DFT results

crystal  symmetry  case  theory  remark  result  measured
ScNi  -  (110) surface slab, with a thickness of about 9 Å  GGA-PBEsol  -  work function φ 3.52 eV  -
cubic HfFe5  F-43m  neutral Hf-on-Fe antisite defect (Hf_Fe) (16-fold site), supercell of 24 atoms  r²SCAN  -  average nearest-neighbor outward relaxation at the defect site 0.028 Å; max. displacement of host atoms 0.072 Å  -
orthorhombic YLuS3 (110)  Cmcm  d_slab = 10.7 Å  r2SCAN+rVV10  -  EA 4.40 eV  -
tetragonal Pb3O4  P42/mbc  Pd at the Pb position (Pd_Pb) (6-fold site), 1-in-12 replacement  HISS  -  calculated widest gap in the density of states around E_F 2.672 eV; calculated energy gap between occupied and unoccupied states 2.672 eV  undoped Pb3O4 (red lead, P42/mbc): band gap = 2.14 eV
trigonal Y3PTe2  P-3m1  -  HSE  -  near-Fermi-level density of states (DOS, window half-width ≈ 0.2 eV) 0.363 states/eV per atom  -
Co11Pd3  P3m1  -  r²SCAN  doubtful: it includes the strain energy of another functional's geometry  E_f 0.06 eV atom⁻¹  -
tetragonal TaPt8 (110)  I4/mmm  d_slab = 17.7 Å  HSE  -  near-Fermi-level density of states (DOS, window half-width ≈ 0.2 eV) 0.708 states/eV per atom  -
triclinic CsInBr3 (010)  P-1  d_slab = 22.5 Å  GGA-PBEsol  -  EA 3.11 eV  -
Mg6LaSc  P4/mmm  neutral Sc-on-La antisite, 32-atom cell  r2SCAN+D3(BJ)  -  near-Fermi-level density of states (DOS, window half-width ≈ 0.4 eV) 0.503 states/eV per atom  -
orthorhombic VBr2I  Cmcm  Cl at the Br position (Cl_Br), 1-in-16 replacement  LDA  -  near-Fermi-level density of states (DOS, window half-width ≈ 0.4 eV) 0.675 states/eV per atom; spin polarization around the Fermi energy 85.49 %; total magnetization of the cell 15.98 μ_B; highest spin moment of any atom 2.077 μ_B  -
Ga7AlAs8  Cm  neutral As vacancy (site 8 of 8), 48-atom cell  GGA-PBEsol  -  average nearest-neighbor outward relaxation at the defect site -0.278 Å; max. displacement of host atoms 0.651 Å  -
trigonal Mg3NbCo8  P3m1  neutral Mg monovacancy (V_Mg) (next to 12 Co and 4 Mg), supercell of 36 atoms  GGA-PBEsol  doubtful  total magnetization of the cell 25.41 μ_B  -
Fe3Pt2Pd  P2/m  (001) surface, 6.5 Å film  PBEsol+SOC  -  work function φ 5.12 eV  -
Sr2Zn3Al4Si  P-4m2  neutral Si interstitial, 30-atom cell  WC  -  near-Fermi-level density of states (DOS, window half-width ≈ 0.4 eV) 0.328 states/eV per atom  -
cubic PdAuIn2  Fm-3m  -  GGA-PBEsol  -  mean atomic volume 18.3 Å3/atom  -
orthorhombic Pd14ZnAs  Amm2  neutral Pd monovacancy (V_Pd) (site 5 of 7), pure-element reservoirs, 32-atom supercell  MACE-MPA-0 (machine-learned potential)  -  energy of formation 1.23 eV  -